{"compound": "amorphous Al2O3 with a surface F coverage of 7.2 nm⁻²", "system": "etch step HCl(g) → Cl (on 1 Al) + H (on 1 O), with the surface's O-Al and O-Al parted (HCl splitting its H-Cl bond, starting over Al and O), in-plane cell area of 1.11 nm²", "method": "r2SCAN+rVV10", "remark": "one patch of a glass that a learned potential made; the surface is metastable, as it has a lower form; charges from the smooth valence density", "transition-state Bader charge q of the reacting oxygen atom [e]": -1.57, "transition-state Bader charge q of the reacting aluminum atom [e]": 2.52, "transition-state Bader charge q of the reacting chlorine atom [e]": -0.55, "transition-state Bader charge q of the reacting hydrogen atom [e]": 0.48}
{"compound": "SiO2(101) (α-cristobalite, 4.9 single silanols/nm²)", "system": "reaction O-H* + SiH3Cl → O-SiH3* + HCl (first ligand exchange), simulation cell of area 1.63 nm²", "method": "r2SCAN+rVV10", "remark": "charges from the smooth valence density", "transition-state Bader charge of the reacting oxygen atom [e]": -1.55, "transition-state Bader charge of the reacting hydrogen atom [e]": 0.72, "transition-state Bader charge of the reacting silicon atom [e]": 2.70, "transition-state Bader charge of the reacting chlorine atom [e]": -0.75}
{"compound": "bare (001) surface of monoclinic WO3", "system": "etch step HF(g) → F (on 1 W) + H (on 1 O) (HF splitting its H-F bond, starting over W and O), cell area 1.08 nm²", "method": "r2SCAN+rVV10", "transition-state Bader charge of the reacting O atom [e]": -1.01}
{"compound": "amorphous InGaZnO4 surface with an OH density of 6.9 nm⁻²", "system": "reaction O-H* + O-Ta(NtBu)(NEt2)2* → (O)2Ta(NtBu)(NEt2)* + HNEt2 (later ligand exchange; following O-H* + Ta(NtBu)(NEt2)3 → O-Ta(NtBu)(NEt2)2* + HNEt2; the grafted Ta is bonded to two O of the surface), surface supercell of 1.16 nm²", "method": "r2SCAN+rVV10", "remark": "one patch of a glass that a learned potential made", "transition-state Bader charge of the reacting O atom [e]": -1.26, "transition-state Bader charge of the reacting Ga atom [e]": 1.90, "transition-state Bader charge of the reacting H atom [e]": 0.56, "transition-state Bader charge of the reacting Ta atom [e]": 2.60, "transition-state Bader charge of the reacting N atom [e]": -1.21}